r2SCAN predicts that CdAlGaSe2Te2 (#5) has a theoretical density of 4.993 g cm⁻³, an average nearest-neighbor distance of 2.514 Å, a unit cell dimension a of 8.399 Å, a unit-cell parameter b of 11.27 Å, a c lattice constant of 5.997 Å and a β angle of the conventional unit cell of 133.2 degrees.
r2SCAN gives TaNb3Sn2 (Amm2) a theoretical density of 10.10 g cm⁻³, an average nearest-neighbor distance of 2.900 Å, a unit cell dimension a of 5.018 Å, a unit-cell parameter b of 5.020 Å, a c lattice constant of 9.097 Å and a mean bond length between the Ta site and its 14 nearest neighbours of 3.118 Å.